Calculated properties

Compound; System; experimental value; Functional; Work function [eV]
epsilon-Fe2N-type ditungsten carbide; (10-10) slab; W2C (phase not stated): work function = 4.58 eV (Richardson constant 190 A/cm2K2); r2SCAN; 4.2
hexagonal manganese antimonide; (10-10) slab; -; r2SCAN; 4.6